{"formula": "Ag1 Mo6 Rh1", "sg": "Pm-3", "xc": "r2SCAN+D3(BJ)-ATM", "V/N [Å^3/atom]": 15.4}
{"formula": "Ni1 Si1 Ta1", "sg": "P-62m", "case": "on the lattice of ZrNiSi", "xc": "WC", "theoretical electronic band gap [eV]": 0.00}